Computed values

Within RPBE on r2SCAN+rVV10 geometries, a short-circuited TiN(111)/Hf$_{0.5}$Zr$_{0.5}$O$_{2}$(001)/TiN(111) capacitor with a polar Pca2_1 film and N-terminated electrodes (8 cation planes thick, ordered alloy, rock-salt TiN strained to fit the film, abrupt single-domain model, polarization counted from cubic fluorite, with 1/2 O removed for each outermost cation at its top interface, at the bottom electrode) (remark: the same calculation in r2SCAN+rVV10 missed its lab check; an electrode reconstructed; includes any change in the interface's bonding) is found to have a change in the electron barrier on polarization switching (pointing away from the electrode minus toward it) of -1.72 eV.
a zero-bias MIM junction of FE Hf$_{0.5}$Zr$_{0.5}$O$_{2}$(001) (Pca2_1) with Mo(110) on both sides (8 cation planes thick, ordered alloy, bcc Mo strained to fit the film, abrupt single-domain model, polarization counted from cubic fluorite, with Al in place of all the outermost cations and 1/2 O removed for each outermost cation at its top interface, at the bottom electrode) was studied in r2SCAN+rVV10 (remark: this method missed its lab check; includes any change in the interface's bonding), where its change in the electron barrier on polarization switching (pointing away from the electrode minus toward it) equals -0.03 eV and its effective screening length equals -0.003 Å.
Within RPBE on r2SCAN+rVV10 geometries, a metal-ferroelectric-metal stack of (111)-oriented Pca2_1 Hf$_{0.5}$Zr$_{0.5}$O$_{2}$ and Pt(111) electrodes at zero bias (6 cation planes thick, ordered alloy, fcc Pt strained to fit the film, abrupt single-domain model, polarization counted from cubic fluorite, with Ta in place of all the outermost cations and 1/2 O added for each outermost cation at its top interface, at the bottom electrode) (remark: the same calculation in r2SCAN+rVV10 missed its lab check; an electrode reconstructed; includes any change in the interface's bonding) is found to have a change in the electron barrier on polarization switching (pointing away from the electrode minus toward it) of -0.08 eV.